the intermediate in the aqueous cleavage of the Al-O bond of Al(OH)F(H2O)-OAl(OH)2(H2O) (a cluster model of Al2O3) by HF, 3 further explicit waters, etchant at 1 mol/L, a path on which the metal first binds the new group; at this point: with the bond whole and a new group other than water on the metal; B3LYP-D4/C-PCM; length of the Al–O bond to the leaving group: 1.914 Å
amorphous Si3N4 with 4.3 NH2 and 4.3 NH per nm², surface N atom (bonded to 2 H and Si, and to Si of the adsorbate; 0.8 Å below the adsorbate-free surface's top heavy atom) beside intact adsorbed SiHCl3, coverage 0.86 per nm²; r²SCAN on r²SCAN+rVV10 geometries (remark: one small patch, and a learned potential made the glass; the surface is metastable, as it has a lower form); ground-state partial charge on N from Bader analysis: -1.65 e; Bader charge of N with the core hole (hole charge included): -1.51 e
gas-phase reaction In(Me-amd) + H2O → In(OH) + HMe-amd, Me-amd: N,N'-dimethylacetamidinato; r²SCAN-D4//PBE0-D3(BJ) (remark: not checked against measurements); ΔH(298 K) of reaction: 17.0 kJ/mol
gaseous TeCl(NH2); PBE0-D3(BJ); Te-Cl bond length (central atom to ligand): 2.362 Å; Te-N bond length (central atom to ligand): 1.970 Å; q_IAO of the central Te: 0.62 e; q_Bader(Te), central atom: 0.92 e
PbZr2C (P6_3/mmc, #194), r2SCAN lattice parameters and atomic positions; PBEsol + Boltzmann transport with a constant relaxation time (remark: the same calculation in r2SCAN missed its lab check on Hall coefficients for a constant mean free path; so anisotropic that a polycrystal's value can lie far from the mean); initial slope dρ_H/dB of the ordinary Hall resistivity for B ∥ a at 295 K (negative if electron-like): -6.02 ×10⁻¹⁰ m³/C; normal Hall coefficient at 295 K in a weak magnetic field parallel to c (negative for n-type conduction): -2.00 ×10⁻¹⁰ m³/C; ordinary R_H at 295 K (low-field limit, directional average, negative if electron-like): -4.68 ×10⁻¹⁰ m³/C
isolated neutral Li–Ca diatomic system, best candidate found for the electronic ground state; scalar-relativistic r²SCAN; energy of the HOMO with the atoms 0.7 Å apart: -2.68 eV; energy of the HOMO with the atoms 0.8 Å apart: -4.02 eV; energy of the HOMO with the atoms 0.9 Å apart: -3.89 eV; energy of the HOMO with the atoms 1 Å apart: -3.78 eV; energy of the HOMO with the atoms 1.1 Å apart: -2.65 eV; energy of the HOMO with the atoms 1.2 Å apart: -2.73 eV
non-crystalline In2O3, 14 O atoms (those within 4 Å of the defect) at an O vacancy holding one H (charge +1; as H on metal; the missing O was bonded to 4 In; nearest metals In at 1.8 Å, In at 2.6 Å, In at 2.6 Å, In at 3.6 Å and In at 3.6 Å); r2SCAN meta-GGA (remark: not checked against measurements; a learned potential made the glass; includes a lasting rearrangement of the glass; without the cell's charged background, about 0.2 eV higher per unit of positive charge); average O 1s XPS binding-energy shift (initial-state approximation, referenced to the same atoms without the defect): -0.09 eV
freestanding HfO2 membrane with (110) faces and 8 cation layers, derived from the monoclinic P21/c polymorph, HCl coverage of 3 per 38 Å² on each side; r²SCAN+rVV10 (remark: not checked against measurements; some molecules are loosely bound and turn easily; sensitive to the arrangement of H); absolute vacuum-level difference between the two surfaces: 0.04 eV; Δ(E_vac − E_VBM) relative to the bare film (bulk VBM, mean of the two faces): 2.60 eV
the reaction CH3Br* → CH3* + Br* on Al-terminated γ-TiAl(110); rev-vdW-DF2 (remark: this method missed its lab check); activation energy from the adsorbed reactant: 0.68 eV; transition-state energy referenced to the vapour-phase reactant: 0.31 eV
W (Im-3m, #229), Os on W's site at the 1/2⟨111⟩ edge dislocation, Burgers vector b = 1/2⟨111⟩, ξ = ⟨112⟩, glide on (110), linear defect density of 1 per 7.7 Å; RPBE on PBEsol geometries (remark: the same calculation in r2SCAN missed its lab check); defect–dislocation binding energy, positive for attraction: 1.10 eV
Si(100)-(2×1), with one H on each dimer atom, reaction Si-H* + Hf(MeCp)2Me(OMe) → Si-Hf(MeCp)2(OMe)* + CH4 (ligand exchange on a hydrogen-ended surface), 1.18 nm² cell; ωB97M-V//r²SCAN+rVV10 (remark: not checked against measurements; includes a rearrangement after desorption); desorption energy E_des (gaseous product): -0.37 eV
bare monoclinic ZrO2(-111), ordered monolayer of the phosphonic acid C4H11O3P (R-PO(OH)2 → RPO3H* + H*, R = butyl, H* on a surface anion), 2.25 molecules per nm², 1 per cell; BEEF-vdW on rev-vdW-DF2 geometries (remark: this kind of calculation missed its lab check; such changes were mostly too negative; protons moved, so the layer isn't quite the equation's product); work function shift ΔΦ on coating (vacuum-level step, excluding band bending): -0.93 eV
bare CoSi2(111), ending in a Si-Co-Si trilayer, surface Si atom (bonded to 3 Co and 3 Si, and to N of the adsorbate; 0.1 Å below the adsorbate-free surface's top heavy atom) beside intact adsorbed pyridine, coverage 0.91 per nm²; r²SCAN on r²SCAN+rVV10 geometries; ground-state partial charge on Si from Bader analysis: 0.89 e; Bader charge of Si with the core hole (hole charge included): 0.07 e
decomposition of surface-bound CH2CHCH2 to surface-bound CH2CHCH and hydrogen adatom on Rh(211); RPBE//rev-vdW-DF2; activation energy from the adsorbed reactant: 0.85 eV
the gas-phase oxidative addition MoCp2 + CH3OH → MoH(CH3O)Cp2; ωB97M-V//ωB97X-D3(BJ) (remark: this method missed its lab check on activation energies); enthalpy of activation at 298 K (triplet pathway, from separated reactants): 140.4 kJ/mol
clean Mo(110), reaction Hacac → C5H7O2* + H* (by C-H scission; Hacac = acetylacetone (enol)), surface cell area 1.12 nm², p = 10 Pa; transition-state theory on optB88-vdW//r²SCAN+rVV10 (remark: r2SCAN+rVV10 missed its lab check on sticking probabilities); log₁₀ of the net reaction rate per surface site (s⁻¹) at 150 °C, side reactions ignored: 4.4; log₁₀ of the net reaction rate per surface site (s⁻¹) at 250 °C, side reactions ignored: 4.4; log₁₀ of the net reaction rate per surface site (s⁻¹) at 350 °C, side reactions ignored: 4.3; log₁₀ of the net reaction rate per surface site (s⁻¹) at 450 °C, side reactions ignored: 4.3
clean Cu(111), reaction SiMe2(nOct)(NMe2) → SiMe2(nOct)* + NMe2* (SiMe2(nOct)(NMe2) = (dimethylamino)dimethyl(octyl)silane), simulation cell cross-section 1.48 nm²; rev-vdW-DF2//r²SCAN+rVV10 (remark: r2SCAN+rVV10 missed its lab check on barriers; crowded by its periodic images); transition-state energy relative to the adsorbed state: 1.88 eV; E_TS − E(separated reactants): 0.51 eV
the gas-phase silylation SiH2Cl2 + Si2H6 → SiH3SiH2Cl + SiH3Cl; r²SCAN-D4//ωB97X-D3(BJ) (remark: not checked against measurements); ΔH‡ (298 K, singlet path, vs. separated reactants): 213.8 kJ/mol
vacancy-compensated Be-doped Pca2₁ Hf0.5Zr0.5O2, Be on 3.12% of cation sites and vacancies on 1.56% of O sites, film orientation (111), 0% biaxial strain, Zr16Hf15BeO63 simulation cell, one quasi-random structure; r²SCAN+rVV10 (remark: not checked against measurements); ε_r^S (static, mean): 22.6; static relative permittivity ε_r along the film normal at constant strain: 23.1; average high-frequency dielectric constant ε_∞: 4.81; κ along the long axis a (static, fixed strain): 19.5; static dielectric tensor component ε_22 at constant strain: 24.3; κ along the polar axis c (static, fixed strain): 24.1
amorphous In-Ga-Zn oxide (In:Ga:Zn = 3:1:2), In atom (bonded to 6 O; 3.51 Å from the defect) at an O vacancy holding one H (charge +1; as H on metal; the missing O was bonded to 3 In and 1 Zn; nearest metals Zn at 1.8 Å, In at 2.1 Å, In at 2.5 Å, In at 2.6 Å and Zn at 3.6 Å); r2SCAN meta-GGA (remark: not checked against measurements; a learned potential made the glass; without the cell's charged background, about 0.2 eV higher per unit of positive charge; with the core hole its sign may differ); initial-state In 1s binding energy relative to the average for indium in the defect-free film: 0.35 eV; change in the atom's initial-state In 1s binding energy on introducing the defect: -0.04 eV
RuO(CH2CHCHCH2) on the (10-15) surface of ruthenium; r²SCAN+rVV10//rev-vdW-DF2 (remark: the same calculation in rev-vdW-DF2 missed its lab check; a bond is so stretched that an adsorbate may be little more than its pieces); formation energy (reference phases: Ru(s), CH4(g), H2O(g), H2(g)): 2.00 eV
gaseous SnH2Cl2, name: dichlorodihydridotin; binary-encounter-Bethe (BEB) theory on Hartree-Fock orbitals with an ωB97M-V threshold (remark: not checked against measurements); electron-impact ionisation rate coefficient for Maxwellian electrons at kT = 2 eV: 1.7e-16 m³/s; electron-impact ionisation rate coefficient for Maxwellian electrons at kT = 3 eV: 1.8e-15 m³/s; electron-impact ionisation rate coefficient for Maxwellian electrons at kT = 5 eV: 1.3e-14 m³/s; electron-impact ionisation rate coefficient for Maxwellian electrons at kT = 10 eV: 7.4e-14 m³/s
a-Ta2O5 with a surface OH coverage of 4.7 per nm², reaction O-[C3H9Si]* + MoCl5 → O-MoCl4* + [C3H9Si]Cl at a full inhibitor layer of (dimethylamino)trimethylsilane (bound by SiMe3(NMe2) + H* → SiC3H9* + C2H7N; 3.9 per nm²), surface cell area 1.27 nm², p = 10 Pa; transition-state theory on HSE06-D3(BJ)//r²SCAN+rVV10 (remark: not checked against measurements; a higher saddle may lie on the way; an unconfirmed saddle; one patch of a glass that a learned potential made; other bonds change too; the slab has a lower form; with estimated vibrations); Arrhenius activation energy of the surface reaction starting from the adsorbed state at 400 °C: 2.77 eV; log10 of the surface reaction rate constant relative to the adsorbed state, k in s⁻¹, T = 400 °C: -7.9; log10 of the reverse rate constant in s⁻¹ at 400 °C: 5.9; base-10 logarithm of the reactive sticking coefficient, 400 °C: -20.6
AlRu (Pm-3m, #221), free-standing 1.12 nm thick (111) film, thickness 13 atomic layers, two Al-terminated surfaces, plus an ordered top-side H adlayer, areal density 6.5 at./nm², T = 300 K, I ∥ [10-1]; PBEsol on rescaled r²SCAN geometries (remark: not checked against measurements); ballistic conductance per width G/W at -0.2 eV relative to the Fermi level: 12.7 G₀/nm; ballistic conductance per width G/W at -0.1 eV relative to the Fermi level: 12.3 G₀/nm; ballistic conductance per width G/W at +0.1 eV relative to the Fermi level: 10.3 G₀/nm; ballistic conductance per width G/W at +0.2 eV relative to the Fermi level: 9.37 G₀/nm
indium zinc oxide (amorphous, 1 In per 5 Zn), O atom (bonded to 1 In and 3 Zn; 3.57 Å from the defect) at an O vacancy holding two H (charge 0; as two H on metals; the missing O was bonded to 1 In and 3 Zn; nearest metals Zn at 2.0 Å, Zn at 2.1 Å, In at 2.4 Å, Zn at 2.6 Å and Zn at 2.6 Å); LAK on r²SCAN geometries (remark: such values missed their lab check; a learned potential made the glass); NQCC C_Q for ¹⁷O: -2.70 MHz
melt-quenched amorphous InGaZnO4 (quench rate 270 K/ps), O atom (bonded to 1 In, 1 Ga and 1 Zn at 1.82 to 2.15 Å), quenched sample no. 2, free of defects; LAK on r²SCAN geometries (remark: such values missed their lab check; a learned potential made the glass; the sign means little, as η is near 1); NQCC C_Q for ¹⁷O: -3.74 MHz
gallium zinc oxide (amorphous, 1 Ga per 5 Zn), O atom (bonded to 1 Ga and 3 Zn; 2.61 Å from the defect) at an O vacancy (charge 0; the missing O was bonded to 1 Ga and 3 Zn; nearest metals Zn at 1.3 Å, Zn at 1.6 Å, Zn at 1.8 Å, Ga at 2.3 Å and Zn at 3.3 Å); LAK on r²SCAN geometries (remark: such values missed their lab check; a learned potential made the glass); NQCC C_Q for ¹⁷O: -3.00 MHz
Cl loss from MoCl5* to give MoCl4* and Cl* on the Si-terminated (112) facet of tetragonal-phase MoSi2 already carrying 7.3 H adatoms per nm², cell cross-section 1.24 nm^2; rev-vdW-DF2 (remark: the surface itself rearranges; the layer rearranges into a higher form than its reference, and a lower one may exist); molybdenum-chlorine distance in the activated complex (bond being broken): 3.06 Å; TS imaginary mode frequency with a frozen slab (absolute value): 57 1/cm; net charge on the adsorbate at the saddle point (Bader partitioning): -1.67 e; ΔZPE‡ (forward): -0.01 eV
β-SiC, platinum substituting for carbon, neutral charge state; HSE06 hybrid DFT (remark: from a small supercell, whose images affect the defect strongly); minimum principal value of the onsite force-constant tensor Φ_ii of the platinum atom: 20.2 eV/Å²; on-site force constant of Pt along the intermediate principal axis: 20.2 eV/Å²; on-site force constant of Pt along the stiffest direction: 26.4 eV/Å²
InP, arsenic substituting for indium; DD-RSH-CAM; free-to-bound emission linewidth at 300 K (electron capture in charge state +2): 0.27 eV
bare NiAl(110), reaction Hf(NMe2)4 → Hf(NMe2)3* + NMe2* (Hf(NMe2)4 = tetrakis(dimethylamido)hafnium), 0.92 nm² cell, gas at 10 Pa; transition-state theory on rev-vdW-DF2//r²SCAN+rVV10 (remark: this method missed its lab check on sticking probabilities; crowded by its periodic images; the product can fall back, so it assumes a further step that takes 1 s; the saddle may be that of another motion); log₁₀ of the net reaction rate per surface site (s⁻¹) at 150 °C, side reactions ignored: -8.3; log₁₀ of the net reaction rate per surface site (s⁻¹) at 250 °C, side reactions ignored: -7.2; log₁₀ of the net reaction rate per surface site (s⁻¹) at 350 °C, side reactions ignored: -9.0; log₁₀ of the net reaction rate per surface site (s⁻¹) at 450 °C, side reactions ignored: -10.4
oxidation of the Ge–Ge bond in the germanium cluster model GeHF2–GeH3 by HO2⁻ in aqueous solution, 3 additional explicit water molecules, 1 M etchant, stepwise oxidation; LC-ωPBE-D3(BJ)/SMD//B3LYP-D4 (remark: this method missed its lab check; the change with temperature is unreliable; ωB97M-V's barriers for Ge and SiGe are far above those from measured etch rates); log10 of the reaction rate per bond in 1/s from the Eyring equation at 80 °C with 1 M etchant: -5.8